DFT results

Calculations on SrRuSn4 in I4/mcm with DFT (r2SCAN) yield a magnitude of the Ru quadrupole coupling constant of 4.80 MHz, a highest Ru NQR frequency of 1.44 MHz, an electric field gradient V_zz at Sn of 14.8 ×10²¹ V/m² and a quadrupole asymmetry parameter for tin of 0.48.

With DFT (r2SCAN), we obtain for the Mössbauer hyperfine parameters of 121Sb in YNi2Sb in P6_3/mmc a Sb Mössbauer isomer shift with respect to InSb of 2.96 mm/s, a Mössbauer quadrupole coupling of antimony of -1.74 mm/s, an electric field gradient V_zz at Sb of 3.97 ×10²¹ V/m² and a quadrupole asymmetry parameter for antimony of 0.00.

With DFT (r2SCAN), we obtain for CoIr2Ga3 in P4/mmm a resistivity–mean free path product along the worst axis of 45.8 ×10⁻¹⁶ Ω m².

Calculations on Heusler Ir2MnAl with r2SCAN + spin-orbit coupling yield a MAE/V of 4.92 MJ/m³ and an E_MAE of 1.7 meV per magnetic atom.

Calculations on Cs4Sr3F10 in I4/mmm with hybrid DFT (HSE06) yield a calculated bandgap energy of 7.94 eV.

With DFT (r2SCAN), we obtain for LaMg2Ge2 in I4/mmm an interband imaginary permittivity ε″ at 0.5 eV of 27, an interband imaginary permittivity ε″ at 0.75 eV of 24, an interband imaginary permittivity ε″ at 1 eV of 19, an interband imaginary permittivity ε″ at 1.25 eV of 12, an interband imaginary permittivity ε″ at 1.5 eV of 11 and an interband imaginary permittivity ε″ at 2 eV of 20.

Calculations on Sr2HfPd3Sb4 in P-4m2 with DFT (r2SCAN) yield an electric field gradient V_zz at Sr of 1.38 ×10²¹ V/m², a quadrupole asymmetry parameter for strontium of 0.53, a magnitude of the Sr quadrupole coupling constant of 10.2 MHz, a highest Sr NQR frequency of 1.66 MHz, an electric field gradient V_zz at Hf of 4.57 ×10²¹ V/m² and a quadrupole asymmetry parameter for hafnium of 0.00.

Calculations on RbCoH4 in C2/m with DFT (r2SCAN) yield a CBM effective mass of 1.30 m₀.